The reaction Si-O + HBr → Si-Br + H-O of one molecule with one Si-O bond in non-crystalline SiO2 with 1 mol of OH per 6 mol of Si (simulation cell Si36O75H6) (transition state for attack on a representative 1.61 Å Si–O bond, attacked Si coordinated by 4 O, leaving O by 2 Si at 156° to that bond) was studied in r2SCAN+rVV10 (remark: the glass is a bond-switching model), where its imaginary frequency ν‡ with the rest of the glass network frozen equals 152 cm-1, its distance of the departing oxygen atom from the attacked silicon atom equals 1.87 angstrom, its Si–Br distance (attacked atom to the molecule's Br) equals 2.80 angstrom, its interatomic distance between the reacting molecule's Br and the migrating H equals 1.99 angstrom and its leaving O–transferred H separation equals 1.04 angstrom.
Within r2SCAN + a Boltzmann size-effect model, LuAlSi (space group Cmcm) (single-crystalline, (111) top surface, I ∥ [1-10], specularity parameter p = 0 at all surfaces) (remark: not checked against measurements; its bulk resistivity comes from a calculation that missed its lab check) is found to have an electrical resistivity at T = 295 K for a square cross-section interconnect line with 5 nm width of 85.5 μΩ cm, an electrical resistivity at T = 295 K for a square cross-section interconnect line with 10 nm width of 54.1 μΩ cm and an electrical resistivity at T = 295 K for a square cross-section interconnect line with 20 nm width of 38.4 μΩ cm.
hydrogen interstitial (H_i) in a-In-Ga-Mg-O with In:Ga:Mg = 1:1:1 (charge state +1, OH group bound to Ga (1.84 Å) and Mg (1.91 Å) through O, H···O distance to the next O 1.64 Å) was studied in r2SCAN (remark: a learned potential made the glass; this method's wavenumbers just missed their lab check), where its harmonic O-H stretching frequency equals 3091 cm-1, its O-H bond length equals 0.996 angstrom and its Bader charge on H equals 0.64 e.
A pair made of a F-for-O substitution and a Sc-for-Zr substitution in monoclinic ZrO2 (charge +1, spin 1/2, on the O site with 3 Zr at a mean 2.09 Å, about C1 symmetry, nucleus: F with 2 Zr at 2.18 to 2.29 Å and 1 Sc at 2.19 Å, part of the defect, 2.79 Å from the atom with the most spin) was studied in DD-PBE0 on HSE06 geometries, where its isotropic ¹⁹F hyperfine coupling constant equals 12.4 MHz, its ¹⁹F axial hyperfine parameter (A∥ − a_iso)/2 equals 15.0 MHz and its integrated spin magnetization in the atom's Voronoi volume equals 0.007 electrons.
Within transition-state theory with Eckart tunneling on r2SCAN-D4//ωB97X-D3(BJ), the ligand-exchange pathway from PtH(CH3)(CO)2 + BH3 to PtH2(CO)2 + BH2CH3 in the gas phase (remark: not checked against measurements; overstated, as the saddle lies below the reactants) is found to have a log10 of the high-pressure-limit rate constant (cm³ molecule⁻¹ s⁻¹) at 100 °C of -13.3, a log10 of the high-pressure-limit rate constant (cm³ molecule⁻¹ s⁻¹) at 200 °C of -13.3, a log10 of the high-pressure-limit rate constant (cm³ molecule⁻¹ s⁻¹) at 300 °C of -13.3 and a log10 of the high-pressure-limit rate constant (cm³ molecule⁻¹ s⁻¹) at 400 °C of -13.3.
An O atom (bonded to 1 In and 2 Ga; 3.73 Å from the defect) at interstitial H (charge +1; as a hydroxyl; nearest metals In at 2.3 Å, In at 2.6 Å, In at 2.7 Å, In at 2.7 Å and Ga at 3.0 Å) in amorphous In-Ga oxide (In:Ga = 2:1) was studied in r2SCAN (remark: such values missed their lab check; a learned potential made the glass), where its C_Q(¹⁷O) equals 5.18 MHz and its asymmetry parameter η of the electric field gradient tensor equals 0.53.
Within HSE06, a pair made of substitutional Al and a Si self-interstitial in diamond cubic Si (total spin moment of 1 μB in the +2 charge state and 0 μB in the +1 charge state) (remark: it has rearranged away from the named sites) is found to have a (2+/+) defect level above the top of the valence band of 0.20 eV and a (2+/+) defect level below the bottom of the conduction band of 0.94 eV.
Cl elimination from adsorbed SiH2Cl2 to adsorbed SiH2Cl on Si-terminated TaSi2(10-12) already carrying 9.2 Cl/nm² (A = 1.53 nm²) was studied in optB88-vdW//rev-vdW-DF2 (remark: the same calculation in rev-vdW-DF2 missed its lab check on clean surfaces' barriers; the layer has a lower arrangement that the search missed; the surface itself rearranges; counts from the reactant's rearranged layer; the top may be too high, as its layer is in a higher form than the reactant's; may include a further rebuilding of the surface; the layer is metastable; only an estimate, as no saddle converged; it binds differently on the clean surface), where its ΔE_TS relative to the clean surface (gas-phase reference for both) equals 3.07 eV.
Within harmonic transition-state theory on r2SCAN+rVV10//rev-vdW-DF2, the reaction Ni(CH2CHCH2)(Cp)* → Ni(CH2CHCH)(Cp)* + H* on Ni/Si-terminated NiSi(111) precovered with 5.2 Cl per nm² (A = 1.16 nm²) (remark: the same calculation in rev-vdW-DF2 missed its lab check on clean surfaces' barriers; the layer rearranges into a higher form than its reference, and a lower one may exist; the search may have missed a lower arrangement of the layer; the barrier may be too low, as DFT didn't follow the whole path; any barrier to entering the layer is left out; may be too fast, as any rise to the separated fragments isn't counted) is found to have a log10(s_r) at 300 °C, with s_r the reactive sticking coefficient without blocking by the layer of -3.7.
Within ωB97M-V/SMD//B3LYP-D4, the aqueous-phase H2O2 oxidation of the SiH2(SiH3)-SiH3 cluster model of Si at its Si-Si bond (1 further explicit water, etchant at 1 mol/L, multistep oxidation) (remark: this method missed its lab check) is found to have an effective activation Gibbs energy at 25 °C (maximum rise above the lowest preceding minimum, reactants included) of 137.1 kJ/mol, a log10(k_Eyring/s⁻¹) per bond at 25 °C with 1 mol/L etchant of -11.2 and a log k_2 (Eyring, per bond, k_2 in M⁻¹ s⁻¹, 25 °C, infinite dilution) of -11.2.
BAs:Te (F-43m, [Te] = 1.1×10²¹ cm⁻³, 3.12% of the As sublattice) (regularly spaced neutral dopants, constrained to the pristine r2SCAN cell, no SO coupling) was studied in LAK on r2SCAN geometries (remark: not checked against measurements), where its no. of mobile electrons per dopant atom equals 1.
Within r2SCAN on HSE06 geometries, a pair made of a Ca-for-Ga substitution and a Mg-for-Ga substitution in alpha-GaN (charge 0, spin 1, about C1 symmetry, nucleus: Mg with 4 N at 2.00 to 2.09 Å, part of the defect, 2.09 Å from the atom with the most spin) is found to have a ²⁵Mg nuclear quadrupole coupling constant of 10.7 MHz and an integrated spin magnetization in the atom's Voronoi volume of 0.000 electrons.
Within LAK on r2SCAN geometries, an O atom (of a hydroxyl; neighbours Zn at 1.98 Å (which has 4 O), Zn at 2.07 Å (5 O), Zn at 2.40 Å (5 O); H at 0.977 Å; 0.98 Å from the defect) at interstitial H (charge +1; as a hydroxyl; nearest metals Zn at 2.4 Å, Zn at 2.5 Å, Zn at 2.6 Å, Zn at 2.8 Å and Zn at 2.8 Å) in amorphous Ga-Zn oxide (Ga:Zn = 1:5) (remark: such values missed their lab check; a learned potential made the glass; the sign means little, as η is near 1) is found to have a C_Q(¹⁷O) of -5.42 MHz and an asymmetry parameter η of the electric field gradient tensor of 0.93.
Within r2SCAN+rVV10 on rev-vdW-DF2 geometries, an ordered monolayer of the phosphonic acid C10H6F17O3P (R-PO(OH)2 → RPO3* + H2, R = 1H,1H,2H,2H-perfluorodecyl) on bare Al(111) (2.9 molecules per nm², 1 per cell) (remark: not checked against measurements; a thicker slab binds a little more weakly) is found to have a reaction energy per molecule relative to the uncoated surface and gas-phase molecules (negative = favorable) of -4.16 eV.
the aqueous cleavage of the Si-O bond of SiF3-OSiH3 (a cluster model of SiO2) by H3PO4 (no further explicit waters, etchant at 1 mol/L, associative path) was studied in DLPNO-CCSD(T)/CBS//B3LYP-D4 plus ωB97M-V/SMD solvation (remark: this method missed its lab check; in ωB97M-V/SMD it lies below a neighboring minimum, so is no barrier from that side), where its TS2 free energy referenced to the free reactants (H-transfer step, T = 25 °C) equals 55.8 kJ/mol.
The F-F pair (F off-centre on a vacant Mo site) in Mo (space group Im-3m) (108-site supercell, 2.20 Å apart, on lattice sites 2.73 Å apart, sharing no host neighbours, each F beside 3 Mo) was studied in r2SCAN (remark: this method missed its lab check on indium's pairs in Cu and Ag; may include binding to the vacancy beside F; the interaction reaches far, so further shells and periodic images may matter), where its binding energy (positive for attraction) equals 1.517 eV.